DFT results

When Mg4BaSb2Te2 (R-3m, rhombohedral) is calculated with r²SCAN, the conduction-band effective mass is 0.42 m_0. We ran r²SCAN on CrLiS2 (P-3m1, trigonal) and found that its conduction-band effective mass is 1.38 m_0. When Na2SnTeO6 (P21/c) is calculated with r²SCAN, the conduction-band effective mass is 0.50 m_0. When CaLiSb (Pnma, orthorhombic) is calculated with r²SCAN, the conduction-band effective mass is 0.47 m_0. When VCsI3 (Pm-3m, cubic) is calculated with r²SCAN+rVV10, the conduction-band effective mass is 1.29 m_0. We ran r²SCAN on sodium tetrathioantimonate (I-43m, cubic) and found that its conduction-band effective mass is 1.04 m_0. When BaO (phase not stated) is measured, the electron mass is 0.59 m_e (600 K, Hall mobility). We ran r²SCAN on baria (P6_3/mmc, hexagonal) and found that its conduction-band effective mass is 0.63 m_0. When indium selenobromide (Pmn2_1, orthorhombic) is calculated with r²SCAN+rVV10, the conduction-band effective mass is 0.28 m_0. When HfSe2S (P2_1/m, monoclinic) is calculated with r²SCAN, the conduction-band effective mass is 0.28 m_0. We ran r²SCAN on Ga4CuAs3S2 (I-4m2, tetragonal) and found that its conduction-band effective mass is 0.09 m_0. When LiSiON (P3m1) is calculated with r²SCAN, the conduction-band effective mass is 0.59 m_0. When hexagonal trisodium antimonide is calculated with r²SCAN+rVV10, the conduction-band effective mass is 0.13 m_0. When AuCs2SbCl6 (Fm-3m, cubic) is calculated with r²SCAN+rVV10, the conduction-band effective mass is 0.28 m_0. We ran r²SCAN on ZnLiNaO2 (C2/m, monoclinic) and found that its conduction-band effective mass is 0.41 m_0. When ZnSiSbAs (Cc, monoclinic) is calculated with r²SCAN, the conduction-band effective mass is 0.23 m_0. When GaZn2SbO6 (R3, rhombohedral) is calculated with r²SCAN, the conduction-band effective mass is 0.25 m_0. When RbSb (P2_12_12_1, orthorhombic) is calculated with r²SCAN+rVV10, the conduction-band effective mass is 0.47 m_0. We ran r²SCAN on Cu2BaO2 (C2/m, monoclinic) and found that its conduction-band effective mass is 0.24 m_0. We ran r²SCAN on ScInB2O6 (R-3, rhombohedral) and found that its conduction-band effective mass is 0.75 m_0. We ran r²SCAN+D4 on HfGeTe4 (Cmc2_1, orthorhombic) and found that its conduction-band effective mass is 0.43 m_0. We ran r²SCAN on CsTe2O6 (R-3m, rhombohedral) and found that its conduction-band effective mass is 0.28 m_0. We ran r²SCAN+D4 on CdI2-type platinic oxide and found that its conduction-band effective mass is 1.00 m_0. When NbNaS2 (R3m, rhombohedral) is calculated with r²SCAN+rVV10, the conduction-band effective mass is 0.64 m_0. We ran r²SCAN on BeMgSe2 (I-42d, tetragonal) and found that its conduction-band effective mass is 0.39 m_0. We ran r²SCAN+rVV10 on MgCsP (P4/nmm, tetragonal) and found that its conduction-band effective mass is 0.49 m_0. We ran r²SCAN on AlBiTeO6 (Pna2_1, orthorhombic) and found that its conduction-band effective mass is 1.28 m_0. When CdInGaTe4 (I-4) is calculated with r²SCAN+rVV10, the conduction-band effective mass is 0.15 m_0. We ran PBE on Sn4LiKTe5 (I-4, tetragonal) and found that its conduction-band effective mass is 0.34 m_0. We ran r²SCAN+rVV10 on AgTlI2 (I4/mcm, tetragonal) and found that its conduction-band effective mass is 0.45 m_0. We ran r²SCAN on ordered BaHf0.5Ti0.5N2 (P4mm, tetragonal) and found that its conduction-band effective mass is 0.36 m_0. We ran r²SCAN on aluminium tetraoxycarbide (Cm, monoclinic) and found that its conduction-band effective mass is 0.39 m_0. When LuAgS2 (I4_1md, tetragonal) is calculated with r²SCAN, the conduction-band effective mass is 0.30 m_0.